According to r2SCAN, orthorhombic W10Si3B3 [Fmm2] has an absorption of a small sphere in water (400 to 700 nm) of 17 μm²/μm³ and an absorption of a small sphere in water (700 to 1350 nm) of 3.1 μm²/μm³. At the r2SCAN level, tetragonal ZrMnRh4Zn2 [P4/mmm] shows an elastic constant (C11) of 300 GPa, an elastic constant (C12) of 101 GPa, an elastic constant (C13) of 159 GPa, an elastic constant (C33) of 249 GPa, an elastic constant (C44) of 101 GPa and an elastic constant (C66) of 53.9 GPa.